First-principles data

We ran optB88-vdW on CoSn₂ (cobalt distannide) (I4/mcm) and found that its near-Fermi-level density of states (DOS, window half-width ≈ 0.2 eV) is 0.541 states/eV per atom.
When GaCuMg (I4mm) (same cell size and shape as MgPdGa) is calculated with SCAN+rVV10, the near-Fermi-level density of states (DOS, window half-width ≈ 0.2 eV) is 0.317 states/eV per atom and the Fermi velocity averaged over the Fermi surface is 9.471 10⁵ m/s.